Relaxed structures from a DFT study of these cases:
- an O vacancy with added 2 H near the interface of monoclinic HfO2(001) on amorphous SiO2
- an O vacancy near the interface of monoclinic HfO2(001) on amorphous SiO2

They can include metastable forms and reference structures, such as a clean host or a free molecule. Learned potentials proposed many of the starting structures, and made any amorphous part.

A periodic cell (H2Hf50O177Si39, charge +2), relaxed in r2SCAN:
268
Lattice="11.4649 0 0 0.1224 11.5557 0 0 0 26.6217" pbc="T T T"
O 10.497 1.836 0.113
O 0.53 4.077 0.061
O 2.903 8.635 0.101
O 7.954 8.834 0.107
O 3.454 11.321 0.089
O 1.191 6.729 0.232
O 6.176 4.15 0.306
O 2.801 2.296 0.516
O 9.655 5.312 0.524
O 0.611 9.312 0.517
O 7.469 0.264 0.618
Hf 5.701 11.402 0.647
O 5.487 7.005 0.762
Hf 3.575 6.779 0.954
Hf 10.017 9.018 0.968
Hf 0.795 2.24 1.213
Hf 7.782 4.5 1.237
Hf 9.142 0.787 1.394
Hf 4.74 3.187 1.361
Hf 2.426 10.103 1.54
Hf 0.145 5.583 1.576
Hf 6.848 8 1.667
O 1.207 0.317 1.782
O 8.334 2.699 1.827
O 3.637 4.899 1.769
O 5.873 9.738 1.892
O 10.657 7.361 2.019
O 5.496 1.464 2.368
O 10.154 10.701 2.415
O 0.935 3.781 2.549
O 7.774 6.178 2.468
O 3.313 8.365 2.58
O 8.637 8.681 2.732
O 10.839 1.758 2.752
O 6.323 4.039 2.83
O 1.693 6.279 2.834
O 3.871 10.977 2.787
O 3.561 2.856 3.235
O 10.334 5.115 3.236
O 8.153 0.562 3.282
O 1.264 9.74 3.277
O 5.913 7.593 3.501
Hf 0.241 0.008 3.645
Hf 7.17 2.304 3.669
Hf 2.651 4.625 3.682
Hf 9.521 6.978 3.703
Hf 4.864 9.362 3.733
Hf 4.003 1.064 4.014
Hf 10.889 3.363 4.145
Hf 1.798 7.941 4.114
Hf 8.704 10.318 4.085
Hf 6.347 5.704 4.156
O 1.965 0.799 4.422
O 8.885 3.024 4.542
O 4.348 5.411 4.484
O 6.689 10.038 4.471
O 11.254 7.556 4.589
O 5.892 1.327 5.046
O 1.333 3.645 5.109
O 8.244 5.939 5.124
O 10.576 10.559 5.059
O 3.674 8.256 5.167
O 11.178 1.481 5.357
O 6.627 3.797 5.395
O 2.088 6.092 5.427
O 8.981 8.403 5.395
O 4.402 10.732 5.354
O 3.629 2.06 5.92
O 1.396 8.995 5.925
O 8.314 11.354 5.926
O 10.528 4.423 5.963
O 5.988 6.622 6.061
Hf 1.628 1.755 6.27
Hf 8.516 4.077 6.333
Hf 10.889 8.642 6.333
Hf 6.32 10.988 6.271
Hf 3.962 6.387 6.354
Hf 9.938 0.435 6.704
Hf 5.355 2.766 6.699
Hf 3.14 9.669 6.724
Hf 0.802 5.088 6.765
Hf 7.73 7.369 6.772
O 4.388 4.549 7.133
O 6.774 9.166 7.128
O 2.171 11.46 7.057
O 9.072 2.292 7.216
O 11.369 6.891 7.282
O 10.914 10.304 7.647
O 6.268 1.078 7.676
O 1.677 3.389 7.721
O 8.612 5.691 7.771
O 4.039 7.985 7.781
O 4.822 10.551 7.934
O 0.137 1.306 7.976
O 7.06 3.649 7.992
O 2.474 5.961 8.047
O 9.386 8.211 8.078
O 8.84 0.091 8.537
O 2.026 9.307 8.517
O 4.326 2.452 8.568
O 11.172 4.73 8.646
O 6.694 7.073 8.689
Hf 7.957 1.897 8.91
Hf 3.37 4.242 8.935
Hf 5.71 8.843 8.926
Hf 1.118 11.11 8.859
Hf 10.285 6.556 9.08
Hf 4.782 0.609 9.254
Hf 0.183 2.915 9.345
Hf 7.162 5.241 9.385
Hf 2.531 7.57 9.431
Hf 9.39 9.848 9.356
O 2.767 0.253 9.685
O 5.148 4.959 9.818
O 7.409 9.554 9.795
O 0.563 7.166 10.009
O 9.69 2.29 10.055
O 11.242 10.201 10.202
O 6.63 0.873 10.279
O 2.066 3.16 10.285
O 9.022 5.392 10.366
O 4.428 7.81 10.417
O 0.555 1.048 10.548
O 7.385 3.352 10.525
O 5.143 10.257 10.533
O 2.873 5.61 10.608
O 9.748 7.984 10.839
O 4.368 1.595 11.086
O 2.133 8.948 11.129
O 8.981 10.966 11.184
O 11.29 3.874 11.255
Hf 2.423 1.317 11.408
O 6.784 6.197 11.52
Hf 9.239 3.736 11.589
Hf 4.791 5.946 11.582
Hf 7.045 10.507 11.638
Hf 10.551 0.237 11.683
Hf 6.191 2.255 11.804
Hf 0.186 8.321 11.759
Hf 3.878 9.437 11.894
Hf 1.568 4.64 11.985
H 2.936 11.127 12.195
O 5.077 3.948 12.414
O 1.548 6.875 12.529
Hf 8.418 7.119 12.466
O 7.497 8.848 12.493
O 11.35 10.209 12.675
O 2.575 2.931 12.806
O 7.216 0.703 12.906
O 9.71 1.613 12.991
O 7.713 3.099 13.033
O 4.055 7.691 12.983
O 9.446 5.077 13.06
O 5.282 10.666 13.051
O 0.795 0.703 13.241
O 3.353 5.332 13.241
O 10.576 7.229 13.286
Si 4.014 3.316 13.521
O 4.892 1.812 13.557
O 0.528 4.846 13.635
Si 2.784 6.827 13.584
Si 8.252 1.717 13.719
H 0.82 1.461 13.846
Si 10.667 5.686 13.976
O 1.64 9.463 14.072
Si 4.933 0.257 14.194
Si 0.566 10.78 14.195
O 8.04 6.886 14.393
O 3.465 0.021 14.764
O 10.563 10.548 14.91
O 3.838 3.558 15.066
O 2.415 7.215 15.1
O 8.069 1.685 15.32
O 5.954 0.26 15.425
Si 1.81 8.663 15.522
O 10.503 5.444 15.56
O 1.237 11.5 15.581
Si 8.135 7.386 15.921
O 9.127 8.664 15.986
O 0.337 8.608 16.148
Si 2.736 11.18 16.085
Si 10.446 9.538 16.179
Si 6.756 1.381 16.288
O 6.667 7.773 16.425
O 2.831 9.575 16.374
O 5.875 2.735 16.496
Si 4.495 3.607 16.54
O 4.683 5.177 16.828
O 8.682 6.324 17.036
Si 10.143 5.646 17.141
O 3.161 0.41 17.353
O 3.378 3.015 17.534
O 10.387 10.357 17.544
O 4.443 7.725 17.642
O 7.114 0.747 17.717
O 11.298 6.598 17.764
Si 5.964 8.296 17.774
O 6.248 9.879 17.814
Si 4.036 6.179 17.94
O 2.433 6.043 17.993
O 10.099 4.376 18.175
Si 2.944 1.683 18.334
Si 6.99 11.012 18.705
O 1.395 1.702 18.757
Si 1.063 6.357 18.795
Si 10.062 10.553 19.11
O 6.525 7.69 19.179
O 4.752 5.728 19.317
O 8.447 10.6 19.289
O 10.673 0.35 19.576
O 3.944 1.563 19.569
Si 10.704 4.28 19.717
O 0.637 5.107 19.727
O 1.298 7.681 19.664
O 5.95 11.285 19.905
Si 0.342 1.425 19.966
O 10.716 9.338 19.961
Si 6.008 6.435 20.059
O 10.997 2.787 20.207
O 7.244 5.43 20.272
Si 0.701 8.884 20.535
O 1.794 10.093 20.481
Si 4.796 0.722 20.648
O 9.702 4.9 20.822
O 1.194 0.957 21.276
O 5.772 1.739 21.418
Si 8.243 5.011 21.477
O 5.423 6.842 21.521
Si 2.207 11.187 21.622
O 3.805 11.507 21.566
O 5.177 4.202 21.994
O 7.705 3.58 22.078
O 0.535 8.44 22.085
Si 6.205 2.991 22.317
Si 5.008 5.703 22.591
O 8.241 6.176 22.632
O 3.52 5.83 23.143
O 1.748 10.551 23.062
Si 0.761 9.29 23.438
O 6.044 2.429 23.842
O 5.987 5.818 23.878
Si 7.388 6.585 23.964
O 10.802 9.784 24.001
O 7.124 8.152 24.244
O 10.139 0.684 24.333
O 11.2 2.988 24.423
O 1.732 4.603 24.386
O 8.295 10.401 24.503
O 3.529 1.42 24.58
Si 3.227 5.141 24.582
O 1.354 8.348 24.61
O 10.753 5.523 24.759
Si 9.821 10.753 24.812
Si 4.821 2.405 24.873
O 4.175 3.873 24.958
Si 0.334 4.346 25.065
Si 11.087 1.61 25.206
O 8.172 6.015 25.273
Si 7.287 9.393 25.28
O 1.129 1.089 25.686
O 3.45 6.185 25.741
O 5.955 10.18 25.714
Si 9.702 6.218 25.762
Si 2.766 1.093 25.972
O 10.156 7.726 26.017
Si 1.401 8.204 26.205
O 5.238 1.811 26.351
O 9.981 10.769 26.439

A periodic cell (H2Hf50O177Si39, charge +2), relaxed in r2SCAN:
268
Lattice="11.4649 0 0 0.1224 11.5557 0 0 0 26.6217" pbc="T T T"
O 10.511 1.849 0.106
O 0.535 4.088 0.058
O 2.933 8.64 0.11
O 7.976 8.835 0.083
O 3.475 11.337 0.073
O 1.206 6.743 0.236
O 6.222 4.153 0.286
O 2.833 2.316 0.494
O 9.674 5.342 0.493
O 0.641 9.333 0.52
O 7.499 0.285 0.59
Hf 5.735 11.418 0.613
O 5.505 7.022 0.767
Hf 3.594 6.79 0.988
Hf 10.044 9.035 0.96
Hf 0.819 2.258 1.2
Hf 7.818 4.519 1.23
Hf 4.775 3.195 1.324
Hf 9.167 0.803 1.384
Hf 2.462 10.124 1.538
Hf 0.169 5.599 1.569
Hf 6.874 8.021 1.653
O 1.242 0.339 1.768
O 8.374 2.721 1.822
O 3.689 4.904 1.774
O 5.907 9.766 1.877
O 10.689 7.382 2.01
O 5.53 1.488 2.331
O 10.188 10.724 2.409
O 0.971 3.803 2.536
O 7.806 6.205 2.452
O 3.35 8.395 2.586
O 10.87 1.782 2.729
O 8.668 8.708 2.72
O 6.364 4.063 2.817
O 1.746 6.302 2.813
O 3.906 11.002 2.776
O 3.598 2.873 3.214
O 10.356 5.136 3.215
O 8.177 0.583 3.262
O 1.299 9.766 3.272
O 5.951 7.624 3.492
Hf 0.276 0.036 3.631
Hf 7.211 2.334 3.657
Hf 2.7 4.645 3.669
Hf 9.559 7.009 3.694
Hf 4.909 9.395 3.726
Hf 4.043 1.09 3.998
Hf 10.928 3.387 4.127
Hf 6.388 5.732 4.14
Hf 1.839 7.968 4.112
Hf 8.743 10.347 4.078
O 2.006 0.828 4.402
O 8.925 3.034 4.544
O 4.39 5.439 4.474
O 6.733 10.069 4.466
O 11.294 7.583 4.583
O 5.931 1.361 5.03
O 1.372 3.676 5.09
O 8.284 5.973 5.102
O 10.618 10.588 5.054
O 3.719 8.291 5.16
O 11.213 1.511 5.313
O 4.449 10.766 5.343
O 6.673 3.832 5.381
O 2.134 6.127 5.413
O 9.027 8.441 5.383
O 3.673 2.101 5.905
O 10.571 4.472 5.926
O 1.444 9.028 5.92
O 8.357 11.413 5.907
O 6.034 6.664 6.042
Hf 1.668 1.79 6.238
Hf 8.563 4.115 6.317
Hf 4.008 6.432 6.341
Hf 10.935 8.69 6.326
Hf 6.366 11.036 6.262
Hf 9.986 0.479 6.692
Hf 5.397 2.808 6.688
Hf 0.84 5.129 6.741
Hf 3.194 9.705 6.719
Hf 7.772 7.415 6.753
O 2.228 11.497 7.03
O 4.441 4.596 7.121
O 6.836 9.218 7.116
O 9.162 2.359 7.258
O 11.432 6.941 7.275
O 10.968 10.352 7.643
O 6.334 1.132 7.672
O 1.724 3.438 7.697
O 8.657 5.741 7.732
O 4.097 8.024 7.769
O 0.185 1.365 7.885
O 4.885 10.602 7.92
O 7.112 3.69 7.968
O 2.52 6.007 8.037
O 9.447 8.26 8.08
O 8.897 0.136 8.525
O 2.089 9.342 8.522
O 4.38 2.508 8.56
O 11.188 4.768 8.593
O 6.74 7.124 8.659
Hf 1.177 11.163 8.828
Hf 8.002 1.929 8.914
Hf 3.426 4.3 8.923
Hf 5.775 8.901 8.911
Hf 10.348 6.61 9.056
Hf 4.831 0.665 9.263
Hf 0.247 2.952 9.284
Hf 7.213 5.289 9.332
Hf 2.586 7.609 9.427
Hf 9.463 9.902 9.384
O 2.849 0.276 9.658
O 5.21 5.028 9.796
O 7.479 9.575 9.798
O 0.61 7.194 10.03
O 9.73 2.209 10.22
O 2.088 3.229 10.236
O 11.319 10.255 10.226
O 6.702 0.932 10.278
O 0.628 1.085 10.331
O 9.063 5.461 10.302
O 4.484 7.877 10.397
O 7.437 3.434 10.498
O 5.223 10.318 10.518
O 2.944 5.656 10.6
O 9.805 8.041 10.875
O 4.447 1.641 11.097
O 11.315 3.98 11.171
O 2.171 8.958 11.154
O 9.027 11.035 11.165
Hf 2.439 1.408 11.37
Hf 9.282 3.864 11.528
O 6.867 6.3 11.52
Hf 10.604 0.436 11.603
Hf 4.884 6.021 11.55
Hf 7.111 10.568 11.625
Hf 6.261 2.305 11.813
Hf 0.253 8.346 11.771
Hf 3.935 9.52 11.858
Hf 1.603 4.68 11.956
H 2.891 11.147 12.137
O 5.263 4.065 12.425
O 1.617 6.847 12.536
Hf 8.464 7.222 12.519
O 7.529 8.935 12.546
O 0.839 1.271 12.693
O 2.736 3.086 12.703
O 11.232 10.324 12.686
O 7.177 0.692 12.937
O 7.943 2.997 12.964
O 4.089 7.777 12.974
O 9.442 5.143 13.056
O 5.213 10.747 13.065
O 3.493 5.377 13.23
O 9.769 1.235 13.295
O 10.62 7.247 13.303
Si 4.106 3.509 13.495
H 0.84 1.445 13.64
O 4.98 1.961 13.555
O 0.538 4.837 13.605
Si 2.872 6.849 13.569
Si 8.288 1.607 13.769
Si 10.695 5.693 13.97
Si 4.848 0.398 14.143
O 1.244 9.076 14.064
Si 0.165 10.327 14.241
O 3.288 0.308 14.548
O 8.083 6.979 14.456
O 3.87 3.651 15.055
O 2.536 7.152 15.121
O 10.318 9.962 15.071
O 0.972 11.455 15.084
O 7.929 1.682 15.344
O 5.728 0.333 15.482
Si 1.79 8.525 15.535
O 10.543 5.447 15.56
Si 2.478 11.294 15.729
O 2.769 9.714 16.014
Si 8.068 7.159 16.053
Si 6.625 1.411 16.317
O 0.466 8.434 16.43
O 6.611 7.633 16.513
Si 10.453 9.17 16.489
O 5.799 2.786 16.589
Si 4.416 3.649 16.57
O 9.17 8.247 16.558
O 4.572 5.209 16.929
O 8.483 5.852 16.947
O 2.579 0.531 17.069
Si 10.043 5.442 17.122
O 3.26 3.023 17.503
O 4.308 7.786 17.596
O 7.017 0.745 17.724
O 6.188 9.878 17.748
O 10.5 10.229 17.675
Si 5.854 8.303 17.766
O 2.255 6.12 17.943
O 11.029 6.505 17.865
Si 3.865 6.252 17.958
O 10.139 4.145 18.117
Si 2.737 1.668 18.205
Si 6.935 10.986 18.677
Si 0.888 6.336 18.799
O 1.282 1.829 18.852
O 6.352 7.769 19.216
Si 10.02 10.541 19.189
O 8.403 10.571 19.225
O 3.856 1.224 19.251
O 4.512 5.882 19.393
O 10.594 0.374 19.594
Si 10.637 4.211 19.702
O 0.567 5.051 19.728
O 1.104 7.672 19.652
O 5.956 11.222 19.938
Si 0.251 1.44 20.045
Si 5.837 6.511 20.088
O 7.06 5.474 20.21
O 10.604 9.381 20.155
O 10.894 2.777 20.367
Si 4.705 0.673 20.506
O 1.727 10.056 20.485
Si 0.615 8.866 20.594
O 9.546 4.928 20.651
O 5.545 1.872 21.172
O 1.119 0.916 21.315
Si 8.111 5.02 21.359
O 3.746 11.517 21.501
O 5.354 6.918 21.581
Si 2.163 11.159 21.613
O 7.583 3.569 21.922
O 5.083 4.276 21.989
O 0.548 8.383 22.134
Si 6.073 3.008 22.177
O 8.172 6.154 22.544
Si 4.964 5.759 22.637
O 1.766 10.52 23.065
O 3.49 5.896 23.214
Si 0.781 9.267 23.462
O 5.96 2.351 23.67
O 5.983 5.838 23.893
Si 7.397 6.589 23.915
O 10.827 9.779 24.014
O 7.155 8.16 24.205
O 10.163 0.685 24.32
O 11.172 3.008 24.422
O 1.768 4.525 24.4
O 3.508 1.42 24.549
O 8.32 10.407 24.488
Si 3.237 5.121 24.615
O 1.389 8.34 24.628
O 10.818 5.563 24.744
Si 4.823 2.381 24.801
Si 9.843 10.758 24.808
O 4.231 3.869 24.917
Si 0.348 4.347 25.06
Si 11.092 1.624 25.198
O 8.23 6.025 25.193
Si 7.312 9.391 25.254
O 1.138 1.117 25.682
Si 9.739 6.245 25.729
O 5.981 10.18 25.69
O 3.45 6.126 25.805
Si 2.778 1.106 25.958
O 10.184 7.752 26.005
Si 1.429 8.216 26.221
O 5.274 1.81 26.279
O 10.002 10.783 26.434

A periodic cell (H2Hf50O177Si39, charge +2), relaxed in r2SCAN:
268
Lattice="11.4649 0 0 0.1224 11.5557 0 0 0 26.6217" pbc="T T T"
O 0.533 4.079 0.034
O 10.481 1.839 0.084
O 2.882 8.639 0.08
O 7.935 8.849 0.111
O 3.437 11.314 0.089
O 1.177 6.733 0.197
O 6.115 4.157 0.291
O 2.772 2.287 0.504
O 9.648 5.288 0.544
O 0.588 9.307 0.494
O 7.443 0.254 0.614
Hf 5.672 11.398 0.649
O 5.468 7.001 0.744
Hf 3.554 6.777 0.911
Hf 9.994 9.017 0.952
Hf 0.771 2.234 1.195
Hf 7.734 4.498 1.209
Hf 9.117 0.791 1.375
Hf 4.698 3.184 1.362
Hf 2.395 10.092 1.534
Hf 0.129 5.585 1.56
O 3.589 4.902 1.749
Hf 6.819 7.998 1.661
O 1.178 0.309 1.771
O 8.286 2.693 1.794
O 5.833 9.728 1.884
O 10.631 7.36 2.004
O 5.459 1.452 2.365
O 10.12 10.695 2.392
O 0.902 3.773 2.53
O 7.744 6.165 2.454
O 3.277 8.35 2.567
O 10.801 1.753 2.724
O 8.607 8.671 2.72
O 6.283 4.031 2.811
O 1.653 6.275 2.834
O 3.834 10.961 2.791
O 3.52 2.846 3.224
O 10.325 5.12 3.236
O 8.132 0.56 3.277
O 1.231 9.729 3.272
O 5.88 7.577 3.493
Hf 0.32 11.553 3.626
Hf 7.124 2.291 3.654
Hf 2.608 4.618 3.672
Hf 9.489 6.967 3.687
Hf 4.821 9.343 3.733
Hf 3.964 1.052 4.009
Hf 10.842 3.353 4.123
Hf 6.313 5.687 4.144
Hf 1.764 7.932 4.115
Hf 8.655 10.303 4.069
O 1.924 0.781 4.413
O 8.838 3.043 4.495
O 4.313 5.387 4.474
O 6.641 10.029 4.454
O 11.219 7.557 4.574
O 5.852 1.302 5.038
O 10.53 10.541 5.041
O 1.291 3.627 5.097
O 8.208 5.919 5.113
O 3.637 8.234 5.169
O 11.129 1.462 5.321
O 6.576 3.769 5.381
O 2.051 6.067 5.423
O 8.933 8.377 5.378
O 4.356 10.706 5.366
O 3.584 2.05 5.903
O 1.359 8.975 5.945
O 8.263 11.293 5.925
O 10.484 4.374 5.966
O 5.953 6.579 6.058
Hf 1.581 1.749 6.244
Hf 8.462 4.056 6.317
Hf 3.931 6.342 6.346
Hf 10.84 8.617 6.321
Hf 6.269 10.954 6.277
Hf 9.881 0.423 6.668
Hf 5.313 2.73 6.696
Hf 3.105 9.639 6.745
Hf 0.752 5.061 6.758
Hf 7.695 7.338 6.767
O 8.944 2.232 7.121
O 4.346 4.51 7.148
O 6.693 9.109 7.105
O 2.156 11.457 7.063
O 11.311 6.857 7.246
O 10.879 10.29 7.636
O 6.197 1.037 7.668
O 1.644 3.366 7.721
O 8.568 5.656 7.775
O 3.998 7.936 7.781
O 0.084 1.317 7.921
O 7 3.625 7.989
O 2.438 5.922 8.04
O 9.35 8.197 8.043
O 4.77 10.505 7.96
O 8.831 0.085 8.521
O 4.25 2.387 8.565
O 11.16 4.725 8.643
O 2.016 9.294 8.58
O 6.647 7.025 8.706
Hf 1.045 11.146 8.801
Hf 7.896 1.869 8.882
Hf 3.309 4.173 8.947
Hf 5.675 8.793 8.929
Hf 10.224 6.516 9.061
Hf 4.697 0.566 9.287
Hf 9.395 9.842 9.326
Hf 0.135 2.898 9.355
Hf 7.098 5.187 9.412
Hf 2.489 7.482 9.386
O 7.405 9.553 9.704
O 2.684 0.127 9.768
O 9.623 2.445 9.861
O 5.077 4.886 9.85
O 0.528 7.165 9.942
O 11.292 10.122 10.2
O 6.575 0.818 10.258
O 2.032 3.078 10.323
O 8.948 5.359 10.397
O 0.439 0.998 10.517
O 7.307 3.278 10.53
O 4.34 7.762 10.456
O 5.159 10.188 10.544
O 2.793 5.549 10.611
O 9.65 7.886 10.77
H 1.813 9.812 10.782
O 4.301 1.52 11.122
O 8.995 10.935 11.13
O 2.089 9.012 11.242
O 11.258 3.851 11.265
Hf 2.294 1.24 11.478
O 6.687 6.092 11.547
Hf 9.204 3.635 11.575
Hf 4.698 5.86 11.619
Hf 7.094 10.462 11.576
Hf 6.141 2.171 11.804
Hf 11.469 8.182 11.776
Hf 10.76 11.525 11.827
Hf 1.549 4.564 12.04
Hf 4.016 9.418 11.99
H 3.104 11.089 12.259
Hf 8.355 7.012 12.411
O 7.427 8.738 12.362
O 4.998 3.823 12.475
O 1.504 6.922 12.522
O 11.011 9.825 12.71
O 9.691 1.599 12.829
O 7.226 0.636 12.887
O 2.539 2.865 12.855
O 0.908 0.529 13.035
O 7.646 3.028 13.025
O 4.028 7.696 13.044
O 9.354 4.93 13.093
O 5.398 10.549 13.071
O 10.472 7.065 13.22
O 3.276 5.377 13.252
O 4.789 1.592 13.629
Si 3.995 3.091 13.562
Si 2.711 6.865 13.601
Si 8.285 1.667 13.658
O 0.491 4.827 13.657
Si 10.571 5.566 13.977
O 1.689 9.782 14.219
Si 5.061 0.07 14.286
O 8.083 6.948 14.375
Si 0.915 11.245 14.428
O 10.848 11.05 14.965
O 3.882 3.528 15.061
O 2.29 7.364 15.077
O 3.928 11.033 15.056
O 8.226 1.658 15.275
O 6.177 0.221 15.408
Si 1.635 8.781 15.533
O 8.981 9.167 15.489
O 10.392 5.357 15.564
O 1.556 0.397 15.682
Si 8.262 7.716 15.776
O 11.54 8.683 15.901
Si 10.371 9.829 15.957
Si 6.917 1.387 16.256
Si 2.929 11.121 16.321
O 6.012 2.735 16.386
O 6.806 7.889 16.418
Si 4.626 3.594 16.492
O 2.469 9.591 16.672
O 4.816 5.169 16.757
O 9.112 6.983 16.969
Si 10.293 5.887 17.099
O 10.262 10.414 17.437
O 3.566 2.975 17.524
O 0.226 6.575 17.535
O 3.461 0.332 17.556
O 4.606 7.717 17.646
O 7.215 0.802 17.722
Si 6.11 8.336 17.795
Si 4.251 6.152 17.929
O 6.328 9.927 17.859
O 2.674 5.977 18.119
O 10.026 4.752 18.256
Si 3.116 1.697 18.39
O 1.54 1.695 18.692
Si 7.054 11.085 18.729
Si 1.259 6.383 18.766
Si 10.102 10.608 19.031
O 5.048 5.661 19.242
O 6.691 7.718 19.188
O 8.505 10.679 19.339
O 10.766 0.394 19.442
O 1.409 7.747 19.598
O 4.025 1.726 19.701
Si 10.745 4.416 19.712
O 0.688 5.219 19.728
Si 0.414 1.486 19.85
O 10.804 9.381 19.823
O 5.979 11.369 19.895
O 11.059 2.861 19.966
Si 6.194 6.447 20.063
O 7.445 5.484 20.343
O 1.846 10.163 20.441
Si 0.771 8.94 20.458
Si 4.855 0.78 20.71
O 9.845 4.872 20.978
O 1.208 1.031 21.209
O 5.88 1.705 21.53
O 5.495 6.828 21.485
O 3.701 0.005 21.578
Si 8.368 5.019 21.587
Si 2.215 11.261 21.593
O 5.248 4.191 21.961
O 0.556 8.502 22.01
O 7.778 3.596 22.162
Si 6.275 3.005 22.376
Si 5.046 5.691 22.548
O 8.318 6.175 22.748
O 1.716 10.618 23.021
O 3.547 5.812 23.076
Si 0.75 9.332 23.385
O 6.065 2.494 23.912
O 5.991 5.803 23.862
O 10.777 9.794 23.948
Si 7.38 6.576 24.022
O 10.122 0.689 24.311
O 1.685 4.713 24.338
O 7.104 8.141 24.273
O 11.246 2.973 24.393
Si 3.208 5.17 24.53
O 8.274 10.398 24.488
O 3.529 1.411 24.576
O 1.339 8.394 24.571
O 10.672 5.478 24.753
Si 9.804 10.754 24.784
Si 4.799 2.425 24.887
O 4.102 3.872 24.933
Si 0.32 4.354 25.042
Si 11.085 1.603 25.182
Si 7.269 9.402 25.284
O 8.107 6.001 25.369
O 1.116 1.061 25.67
O 3.455 6.219 25.683
O 5.933 10.187 25.707
Si 9.667 6.195 25.785
Si 2.752 1.081 25.961
O 10.125 7.706 26.006
Si 1.383 8.213 26.168
O 5.203 1.817 26.363
O 9.967 10.764 26.41
